DFT results

Compound  Symmetry  System  experiment  Method  Remark  Conduction band minimum below the vacuum level [eV]
mercury telluride (HgTe)  F-43m, #216  (110) facet, 11.8 Å thin film  HgTe (F-43m): electron affinity 5.5 eV  r2SCAN  -  4.56
4H-silicon carbide  P6_3mc, #186  (10-10) facet, 8.0 Å thick hydrogen-passivated film  -  LDA  -  2.46
Föppl-structure lithium peroxide  -  (11-20) facet, 6.3 Å thin film  -  PBE  -  2.09
MgCd2Se3  I-4m2, #119  (100) facet, 10.7 Å thin film  -  r2SCAN  -  4.00
HZO (HfZrO4)  Pmmn, #59  (010) facet, 7.2 Å thin film  -  HSE06@PBE  -  1.70
BC8 carbon  -  (001) facet, 4.5 Å thick hydrogen-passivated film  -  HSE06@PBE  -  0.92
ilmenite-type ZnGeO3  R-3  (11-20) surface, 7.5 Å film  -  r²SCAN+D3(BJ)  -  4.87
beta-GaS  P63/mmc  sheet, 3 layers  -  LDA  -  4.10
In5P3As2  R3m, #160  (11-20) facet, 4.2 Å thin film  -  PBEsol  -  3.65
ZnMgSe2  P3m1, #156  (11-20) facet, 8.2 Å thin film  -  HSE06@PBE  -  3.32
SnGe2SSe2  P3m1, #156  (11-20) facet, 4.0 Å thin film  -  r²SCAN+rVV10  -  3.79
BN  P-6m2  sheet, 1 layer  BN (cubic, F-43m): electron affinity -0.3 eV  LDA  -  1.53
Bi2Sb2TeSe5  -  ultrathin sheet  -  HSE06  -  4.98
aluminum phosphide (AlP)  -  (110)-oriented film, approximately 8 Å thick, with N on the outermost P sites  -  r²SCAN+D4  -  4.12
barium tritelluride (BaTe3)  P-42_1m, #113  (100) facet, 15.8 Å thin film  -  PBE+D3  -  4.02
GaIn3Te2Se2  C2, #5  (100) facet, 8.2 Å thin film  -  r2SCAN  -  4.46
aluminum arsenide (AlAs)  -  (110) facet, 4.1 Å thin film  AlAs (F-43m): electron affinity 3.5 eV (300 K)  PBEsol+D3(BJ)  -  3.63
TaNbWSe4S2  Cm  sheet, 1 layer  -  PBE+D3(BJ)  doubtful  5.26
zinc-blende tin carbide  -  (110) facet, 7.2 Å thick hydrogen-passivated film  -  HSE06@PBE  -  2.18
phosphorus (P)  -  Sb_P in a sheet, 1 out of 32  -  r2SCAN  doubtful  4.34
SnPbSSe  R3m, #160  (11-20) facet, 4.3 Å thin film  -  HSE06@PBE  -  3.19
Ga2SeS  P3m1, #156  ultrathin sheet, 3 ML  -  PBE+D3  doubtful  4.28
AlGa2Sb3  P3m1, #156  (11-20) facet, 4.3 Å thin film  -  PBEsol+D3(BJ)  -  3.58
SC16 GaAs  Pa-3  (110) surface, 7.3 Å film  GaAs (F-43m): electron affinity 4.07 eV (single crystal, (110) face, photoelectric threshold minus gap)  WC  doubtful: the cells may differ in a second way, such as a distortion that only some of them made, so their differences needn't come from the stated change  4.07